First-principles data

Q: What does PET-OMAD-S (machine-learned potential) give for monoclinic Hg2 Se1 Te3 Zn2 (Cm)?
A: The cell volume per atom is 29.7 A^3/atom.

Q: What does SevenNet-l3i5 (machine-learned potential) give for substitutional tin on the germanium site (Sn<sub>Ge</sub>) in cubic C1 Ge1 Mn3 (Pm-3m) (substituted fraction x = 1/7)?
A: The ΔE<sub>sub</sub> is -0.02 eV.

Q: What does HSEsol give for the (10-10) surface of CsNiI3 (P63/mmc) (13.7 Å film) (remark: not the ground state)?
A: The EA is 3.13 eV.

Q: What does PET-MAD-S 1.6 (machine-learned potential) give for a neutral B-on-As antisite (site 1 of 2) in B3N2As (P3m1) (48-atom cell, from the pure elements)?
A: The formation energy E<sub>f</sub> is -2.64 eV.

Task: estimate the HSE06 result for tetragonal Ir5 Ru4 (I4/mmm).
Answer: calculated band-gap energy 0.00 eV

Task: estimate the r2SCAN+SOC result for a (11-20)-oriented surface of trigonal Al1 Ge2 Mg1 Y1 (P3m1) (slab thickness = 4.2 Å).
Answer: calculated band-gap energy 0.79 eV

Task: estimate the HSE06 result for substitutional strontium on the lanthanum site (Sr<sub>La</sub>) in rhombohedral La6 Nb1 O12 (R-3) (substituted fraction x = 1/12) (remark: doubtful: the run may have ended in a false, metastable or unconverged electronic or spin state).
Answer: DOS within ~0.4 eV of E<sub>F</sub> 0.704 states/eV per atom

Q: What does HSE06 give for rhombohedral Co1 Ni3 Pt1 (R3m) (remark: doubtful: it includes the strain energy of another functional's geometry)?
A: The E<sub>form</sub> is -0.13 eV/atom.